Calculated properties

Formula	Symmetry	Method	Index of refraction	Optical anisotropy Δn
K3Nb3W2O15 (potassium niobium tungsten oxide)	Cmm2, #35	r2SCAN, of the electrons alone, at long wavelengths	2.240	0.189